DFT results

tetragonal ordered Zr$_{0.5}$Ti$_{0.5}$MnCoGa (space group P-4m2, no. 115), 1 + 1 superlattice; mBEEF (remark: doubtful: it includes the strain energy of another functional's geometry); enthalpy of formation -0.28 eV atom⁻¹
rhombohedral KRbInCuCl$_{6}$ (space group R-3m, no. 166), 2 + 2 superlattice; HSE06; calculated band-gap energy 1.22 eV